DFT results

Q: What does r2SCAN give for ordered Ba₁.₅Ca₀.₅AuO₂Cl (Pm) (remark: doubtful)?
A: The hole effective mass (harmonic mean over directions) is 4.542 m₀.

Task: estimate the r2SCAN result for Pb₄SnSe₅S (C2/m).
Answer: enthalpy of formation -0.5 eV per atom

Q: What does HSE06 give for a (010)-oriented Nb₃As₂P surface (Imm2) (15.2 Å slab) (remark: doubtful: it includes the strain energy of another functional's geometry)?
A: The E_surf is 2.8 J/m2.

Q: What does HSE06 give for In substituting for Si in Rh2CuSi (P4/mmm) (1 in 8)?
A: The DOS within ~0.4 eV of EF is 0.316 states/eV per atom.

Task: estimate the r²SCAN+rVV10 result for a 2D sheet of MnAsS₄ (C2/m) (2L).
Answer: work function φ 5.7 eV

Task: estimate the PBEsol result for a (101̄1)-oriented Ag₂SrTe₂ surface (P3̄m1) (3.5 Å slab).
Answer: CBM depth below vacuum 3.2 eV

Q: What does HSE06 give for a (001)-oriented RuGeSi surface (P4/nmm) (16.1 Å slab)?
A: The DOS within ~0.2 eV of EF is 0.313 states/eV per atom.

Q: What does MACE-MPA-0 (machine-learned potential) give for neutral Rh_Hf in GaRh₆Hf (P4/mmm) (32-atom supercell, referenced to the pure elements)?
A: The formation enthalpy is 3.0 eV.

Task: estimate the PBEsol result for Ni₇Co₅B₄ (P1) (remark: doubtful: the cells may differ in a second way, such as a distortion that only some of them made, so their differences needn't come from the stated change).
Answer: enthalpy of formation -0.2 eV per atom

Q: What does LDA+SOC give for a 2D sheet of tungsten ditelluride (P6̄m2) (number of layers: 1)?
A: The calculated minimum direct energy gap is 0.762 eV.

Task: estimate the HSE06 result for a (010) surface slab of Fe₂PVO₇ (thickness ≈ 8 Å, indexed as {11-20} in the underlying hexagonal cell).
Answer: max. atomic spin moment ms 3.509 Bohr magnetons

Q: What does PBEsol give for Al₂ZnSe₂S₂ (P4̄2m)?
A: The Debye temperature from elastic wave velocities is 333.2 K.

Task: estimate the r2SCAN result for Ta substituting for Ca in SrCaGaSi (Amm2) (1 in 7).
Answer: energy of substitution 2.9 eV

Q: What does GAM give for a (100)-oriented ZrNaRb₂OF₅ surface (I4mm) (12.3 Å slab)?
A: The CBM depth below vacuum is 1.7 eV.

Q: What does r2SCAN give for CuPdCs₂Cl₆ (I4/mmm)?
A: The DOS within ~0.4 eV of EF is 0.256 states/eV per atom.

Q: What does MACE-MPA-0 (machine-learned potential) give for Mn substituting for Al in Pt3Al (P4/mbm) (1 in 8)?
A: The energy of substitution is 1.6 eV.